With DFT (r2SCAN), we obtain for orthorhombic Al₈FeMn₂ (Cmcm, orthorhombic) a bulk modulus B of 103 GPa.
In experiments on CuMoO4 (P-1), the bulk modulus is 62 GPa (α, third-order Birch-Murnaghan fit, B' = 5.1, high-pressure powder XRD). Calculations on copper(II) molybdate-III with r2SCAN+U yield a bulk modulus B of 110 GPa.